r2SCAN-D4//ωB97X-D3(BJ) gives F⁻ production by DEA to gas-phase CrOF with CrO as the neutral fragment (remark: not checked against measurements) a reaction threshold energy from thermochemistry at 0 K of 2.39 eV.
RPBE + defect scattering theory gives Ir replacing Mo in molybdenum silicide MoSi2 [I4/mmm] (remark: not checked against measurements; only the initial slope, as a whole at.% may add far less; may not be converged with the cell's size) a direction-averaged residual resistivity per atomic percent in the dilute limit of 143 μΩ cm per at.%.
ωB97X-D3(BJ) predicts that gaseous AlMe2(SiCl3)⁻ (doublet, anion of: dimethyl(trichlorosilyl)aluminium) has a ZPVE of 2.079 eV.
RPBE//rev-vdW-DF2 predicts that the reaction Ir(cod)* → Ir(cyclo[CCH2CH2CHCHCH2CH2CH])* + H* on Ir(211) (cod: 1,5-cyclooctadiene) has a reaction barrier measured from the adsorbed reactant of 0.25 eV.
r2SCAN meta-GGA predicts that an oxygen divacancy (V_O–V_O) in Si2N2O [Cmc2_1] (charge state +2) (remark: such values missed their lab check) has an initial-state N 1s BE shift vs. the perfect crystal (avg. of 2 atoms, 2.6 Å from defect center) of 2.16 eV, an initial-state N 1s BE shift vs. the perfect crystal (avg. of 2 atoms, 2.8 Å from defect center) of 1.15 eV, an initial-state N 1s BE shift vs. the perfect crystal (avg. of 2 atoms, 2.9 Å from defect center) of 1.20 eV, an initial-state N 1s BE shift vs. the perfect crystal (avg. of 2 atoms, 4.1 Å from defect center) of 1.98 eV, an initial-state ΔE_B(N 1s) w.r.t. perfect crystal (avg. of 2 atoms at r = 4.3 Å from defect center, lower-valued of 2 site types at this r) of 0.94 eV and an initial-state N 1s core-level binding energy shift relative to the pristine crystal, averaged over 2 atoms at 4.3 Å from the defect center (higher value of 2 inequivalent site types at that distance) of 1.95 eV.
r2SCAN+rVV10 gives wz-AlN:La (8.33 at.% of cations) with La in unbroken [0001] columns (zero stress, Al44La4N48 supercell, homogeneous polarization switching via the layered hexagonal phase) a mean anion shift relative to the cation sublattice of 1.222 Å and an effective charge of an anion over its travel of -2.94 e.
r2SCAN+rVV10 gives a neutral O atom on N's site in H-passivated GaN(0001) (θ_H = 0.75 ML, cell area 1.05 nm²) (remark: this method missed its lab check; the polar slab has an unscreened field; the reference has a trapped carrier, so it depends on that one's depth) an E_seg (layer 6 → layer 2), negative if favorable of -1.03 eV and a segregation energy from the sixth to the fourth atomic layer, negative if favourable of -0.39 eV.
r2SCAN ΔSCF on r2SCAN+rVV10 geometries gives a C atom (in C2H4O; bonded to 3 H and C) of reacted MeCHO (turned into C3H7O (with CH3 from the slab, on Si)) on amorphous SiO2 with 4.1 Si-CH3 per nm² (coverage 0.69 per nm²) (remark: its lab check passed, but had no case like this; one small patch, and a learned potential made the glass; other products may be lower) a C 1s core ionization energy (relative to the vacuum level of the surface with no adsorbate, calibrated using one experimental peak) of 289.60 eV.